First-principles data

LiLaSb₂O₇ (I-4m2), biaxially strained by -4.5% in the (001) plane by SCAN => directional harmonic mean hole mass ⟨1/m_h*⟩⁻¹ 1.587 m_0
KInP₂S₇ (C2), biaxially strained by -1.5% in the (010) plane by PBEsol (remark: doubtful) => directional harmonic mean hole mass ⟨1/m_h*⟩⁻¹ 1.037 m_0
PbGeO₂ (Cmc2₁) by LDA (remark: doubtful) => directional harmonic mean hole mass ⟨1/m_h*⟩⁻¹ 2.037 m_0
ordered In₀.₅Al₀.₅Sb (P-4m2), -1% uniaxial deformation along [100] by mBJ => directional harmonic mean hole mass ⟨1/m_h*⟩⁻¹ 0.164 m_0
Cs₄Cu₆Te₅ (P31m), biaxially strained by +0.8% in the (11-20) plane by PBE => directional harmonic mean hole mass ⟨1/m_h*⟩⁻¹ 1.856 m_0, total energy per atom referenced to zero strain -0.031 meV/atom, mean in-plane normal stress in the tension-positive convention 0.003 GPa
HfGeSi₄N₈ (R3m), biaxially strained by -2% in the (10-10) plane by LDA => directional harmonic mean hole mass ⟨1/m_h*⟩⁻¹ 0.773 m_0, total energy per atom referenced to zero strain 14.28 meV/atom, mean in-plane normal stress in the tension-positive convention -12.51 GPa
Ba₂HfZrO₆ (Fm-3m), biaxially strained by +1% in the (001) plane by PBEsol (remark: doubtful) => directional harmonic mean hole mass ⟨1/m_h*⟩⁻¹ 1.171 m_0
TiGeC₂ (P3m1) by PBE => directional harmonic mean hole mass ⟨1/m_h*⟩⁻¹ 1.304 m_0
GeZr2TiO8 (Pmm2), on the lattice of HfZr2TiO8 by PBE (remark: doubtful) => directional harmonic mean hole mass ⟨1/m_h*⟩⁻¹ 1.598 m_0
La₅YO₉ (R3), biaxially strained by +3.6% in the (0001) plane by r2SCAN => directional harmonic mean hole mass ⟨1/m_h*⟩⁻¹ 2.056 m_0
Sn₂SiGeO₈ (Immm), biaxially strained by -1.5% in the (001) plane by PBEsol => directional harmonic mean hole mass ⟨1/m_h*⟩⁻¹ 1.340 m_0, total energy per atom referenced to zero strain 10.66 meV/atom, mean in-plane normal stress in the tension-positive convention -10.84 GPa
KNaSbNbO₆ (F-43m), under biaxial strain of +3% in the (110) plane, other dimensions fixed by mBJ (remark: doubtful) => directional harmonic mean hole mass ⟨1/m_h*⟩⁻¹ 1.918 m_0
Sr₂HfGeO₆ (Fm-3m) by LDA => directional harmonic mean hole mass ⟨1/m_h*⟩⁻¹ 1.115 m_0
PbZrO₃ (P4mm) by LDA => directional harmonic mean hole mass ⟨1/m_h*⟩⁻¹ 0.526 m_0
Mg₂Cd₂Se₃Te (P3m1) by PBEsol => directional harmonic mean hole mass ⟨1/m_h*⟩⁻¹ 0.397 m_0, Voigt–Reuss–Hill shear modulus 13.76 GPa, aggregate Young's modulus Y (VRH) 37.57 GPa, elastic stiffness constant C11 65.90 GPa, elastic stiffness constant C12 39.13 GPa
ordered Sn₀.₅Ge₀.₅O (Cmc2₁) by LDA => directional harmonic mean hole mass ⟨1/m_h*⟩⁻¹ 0.980 m_0
ordered Zr₀.₅Ti₀.₅O₂ (Pmma), +1.5% uniaxial deformation along [010] by r2SCAN => directional harmonic mean hole mass ⟨1/m_h*⟩⁻¹ 1.756 m_0
B2 CsH, [110]–[001] shear strain: +1.5% by LDA (remark: doubtful) => directional harmonic mean hole mass ⟨1/m_h*⟩⁻¹ 0.350 m_0
LaLuAl2O6 (I-42m), -2% biaxial strain in the (001) plane by PBEsol => directional harmonic mean hole mass ⟨1/m_h*⟩⁻¹ 0.909 m_0, total energy per atom referenced to zero strain 9.773 meV/atom, mean in-plane normal stress in the tension-positive convention -7.620 GPa
MgTiO3 (C2/m) by PBE => directional harmonic mean hole mass ⟨1/m_h*⟩⁻¹ 2.209 m_0
PbH2GeO4 (I-42d), at 6 GPa by PBEsol => directional harmonic mean hole mass ⟨1/m_h*⟩⁻¹ 1.779 m_0
Na₂CO₃ (P6₃/mmc) by r2SCAN (remark: doubtful) => directional harmonic mean hole mass ⟨1/m_h*⟩⁻¹ 2.004 m_0
SnPtS₄ (C2/m), biaxially strained by +3% in the (001) plane by GLLB-SC => directional harmonic mean hole mass ⟨1/m_h*⟩⁻¹ 0.754 m_0
Sn2HfTiO6 (Amm2) by PW91 => directional harmonic mean hole mass ⟨1/m_h*⟩⁻¹ 0.540 m_0
Mg₂Zn₂SeTe₃ (Pm), biaxially strained by +2% in the (001) plane by PBEsol => directional harmonic mean hole mass ⟨1/m_h*⟩⁻¹ 0.327 m_0, total energy per atom referenced to zero strain 5.266 meV/atom, mean in-plane normal stress in the tension-positive convention 1.466 GPa
La₈N₄S₃Se₃ (Pm) by PBE => directional harmonic mean hole mass ⟨1/m_h*⟩⁻¹ 1.076 m_0
Na₂AgBi₃S₆ (C2/m), biaxially strained by -1% in the (001) plane by r2SCAN => directional harmonic mean hole mass ⟨1/m_h*⟩⁻¹ 0.513 m_0
Na₃VAs₂Cl₂ (Fmm2), under an applied pressure of 2 GPa by SCAN => directional harmonic mean hole mass ⟨1/m_h*⟩⁻¹ 0.465 m_0
Pb2AlNbO6 (P4/mmm) by LDA => directional harmonic mean hole mass ⟨1/m_h*⟩⁻¹ 0.424 m_0, Voigt–Reuss–Hill shear modulus 111.5 GPa, aggregate Young's modulus Y (VRH) 281.9 GPa, elastic stiffness constant C11 369.0 GPa, elastic stiffness constant C12 118.4 GPa
W4Se7Te (P3m1) by GFN1-xTB (tight binding) => directional harmonic mean hole mass ⟨1/m_h*⟩⁻¹ 0.838 m_0
Sr₂ZrTiO₆ (Fm-3m), under biaxial strain of +2% in the (111) plane, other dimensions fixed by r2SCAN => directional harmonic mean hole mass ⟨1/m_h*⟩⁻¹ 1.280 m_0, total energy per atom referenced to zero strain 12.32 meV/atom, mean in-plane normal stress in the tension-positive convention 7.604 GPa
Na₂TaNbO₆ (P4/mmm) by PBEsol (remark: doubtful) => directional harmonic mean hole mass ⟨1/m_h*⟩⁻¹ 1.637 m_0